- (110) CuCl, ligand transfer Cl* + HCOOH → HCOO* + HCl, which hands HCOO to a top Cu atom (originally bonded to 3 Cl), cell area 1.60 nm²: RPBE//r2SCAN+rVV10 (remark: not checked against measurements; the whole slab distorted, so it may not be the real surface) adsorption energy before reaction (negative if bound) 0.02 eV, ΔE (separated reactants → separated products) 0.73 eV, energy of reaction from the isolated reactants to the adsorbed products, without desorption 0.88 eV, desorption energy of the volatile product -0.15 eV
- Si-O bond breaking by acid hydrolysis (H3O⁺, aqueous) in the SiF3-OSi(OH)3 cluster model of SiO2, 2 additional explicit water molecules, 1 M etchant, associative mechanism: r2SCAN-D4/SMD//B3LYP-D4 (remark: this method missed its lab check; the change with temperature is unreliable; probably too high, as the hydronium must stay beside the bond) log10 of the reaction rate per bond in 1/s from the Eyring equation at 80 °C with 1 M etchant 0.9, log10 of the reaction rate per bond in 1/s from the Eyring equation at 160 °C with 1 M etchant 1.2